cubic gallium(III) phosphide, H interstitial next to Si at the Ga position, charge 0, atom: P with 1 Si at 2.28 Å and 3 Ga at 2.37 to 2.38 Å, 2.3 Å from the defect by r2SCAN ΔSCF (remark: such values missed their lab check, which had only other elements; one k-point can split like atoms by about 0.3 eV) -> core-level P 2p binding-energy shift (relative to the perfect crystal) 0.14 eV, initial-state part of the P 2p shift (relative to the perfect crystal) 0.15 eV, final-state (screening) part of the P 2p shift (relative to the perfect crystal) -0.01 eV